## chalcopyrite CdGeP2 (I-42d), Si substituting for P, 1 in 16
r²SCAN results
energy of substitution: 1.55 eV

## HfPd9Sn2 (P4/mmm), As substituting for Sn, 1 in 4
r²SCAN results
energy of substitution: 1.40 eV

## BaAu2In (R-3m), La replacing Ba, 1 of 8 replaced
optB88-vdW results
remark: doubtful: it includes the strain energy of another functional's geometry
energy of substitution: 0.23 eV

## CdZn4SeTe4 (Cm), Ag replacing Cd, 1 of 5 replaced
N12 results
remark: doubtful: it includes the strain energy of another functional's geometry
energy of substitution: 1.28 eV

## CaBi2O4 (C2/m), Zr substituting for Bi, 1 in 8
PBEsol results
energy of substitution: -4.35 eV

## Sb2Se2Te (R-3m), S replacing Se, 1 of 14 replaced
LDA results
remark: doubtful: it includes the strain energy of another functional's geometry
energy of substitution: -0.20 eV

## PbCdSn2Te4 (P2/m), Sb substituting for Pb, 1 in 4
HSE06 results
remark: doubtful: it includes the strain energy of another functional's geometry
energy of substitution: 1.17 eV

## La3Y5S8 (R-3m), Se replacing S (next to 2 La and 4 Y), 1 of 16 replaced
PET-MAD-S 1.6 (machine-learned potential) results
energy of substitution: 0.52 eV